DFT results

Crystal  Space group  Case  Theory  Remark  Result  experimental value
AlCoPt  C2/m, #12  -  MACE-MPA-0 (machine-learned potential)  without LO-TO splitting  highest Γ-point phonon frequency 284 1/cm  -
scheelite-type LuVO4  I41/a  +2.25% shear strain between [001] and [100]  r2SCAN meta-GGA  -  ⟨d_NN⟩ 1.822 angstrom; shortest bond length from V to its first coordination sphere 1.726 angstrom; maximum first-shell bond length around vanadium 1.732 angstrom  -
Pt2S2SeTe  P1, #1  ordered, space group P1, 58% unlike pairs  PET-OMAD-S (machine-learned potential)  doubtful: it includes the strain energy of another functional's geometry  ΔE_f -0.38 eV per atom  -
C2N2Se4  P2_1/c, #14  -  rVV10  -  theoretical E_g^dir 1.761 eV  -
HgK2S2SnTe2  Fmm2, #42  -  DFT-LDA  doubtful: it includes the strain energy of another functional's geometry  ΔE_f -0.54 eV per atom  -
SrPdPO6  P312  -  DFT (PBEsol)  -  Voigt–Reuss–Hill shear modulus 54.32 GPa; E_Hill 141.6 GPa; elastic stiffness c11 254.6 GPa; elastic stiffness c12 117.9 GPa; elastic stiffness c13 65.53 GPa; elastic stiffness c33 141.1 GPa  -
HfO8TiZr2  C222, #21  under biaxial strain of +1.5% in the (010) plane  MACE-MPA-0 (machine-learned potential)  -  atomic volume 14.2 Å^3/atom  -
Fe2Ni3Pt  P4/mmm, #123  -2.4% equibiaxial strain in (001), other strain components zero  r2SCAN meta-GGA  -  net magnetization 1.28 μ_B/atom  -
AuNi2Sn  F-43m, #216  -  LAK  doubtful: it includes the strain energy of another functional's geometry  ΔE_f 0.22 eV per atom  -
SSe5Te2Zn8  F222, #22  -  PET-MAD-S 1.6 (machine-learned potential)  -  lowest optical-branch frequency at the BZ center (negative for an imaginary mode) -87.04 1/cm  -
AlCuTi2  P2_1/m, #11  -  PET-MAD-S 1.6 (machine-learned potential)  -  atomic volume 15.2 Å^3/atom  -
HgSe2Te  C2/m, #12  -  optB88-vdW  without LO-TO splitting  highest Γ-point phonon frequency 196 1/cm  -
Si3Ge4  C2/m  at 2 GPa  SCAN  doubtful  electron effective mass 0.26 mₑ  -
cubic barium titanate  -  external pressure of 4 GPa  GW (G0W0@PBEsol)  -  theoretical E_gap 3.21 eV  BaTiO3 (Pm-3m) at ambient pressure: band gap 3.41 eV (thermal gap from high-temperature equilibrium conductivity (above 600 C), conductivity minimum vs PO2)
HfMn2O8Te  Cmmm, #65  ferromagnetic order  r2SCAN meta-GGA  doubtful: it relaxed to a cell whose proportions differ from the given one's by over 8%  atomic volume 11.5 Å^3/atom  -
CoNiRuSi6  Imm2, #44  external pressure of 6 GPa  r2SCAN+rVV10  -  DOS within ~0.2 eV of E_F 0.298 states/eV per atom  -